Simulation summary

Crystal	Space group	Method	Remark	Result
In5GaAs2P4	C2	DFT-LDA	-	volume per atom 25 Å³ per atom
ZrNiCuAl	F-43m	EAM (force field)	-	volume per atom 15 Å³ per atom
solid hydrogen peroxide (HO)	P4_12_12, tetragonal	rVV10	-	lowest zone-centre optic mode frequency (negative when imaginary) 99.67 cm-1
Ir7Co	Fm-3m, cubic	DFT-LDA	doubtful	volume per atom 14 Å³ per atom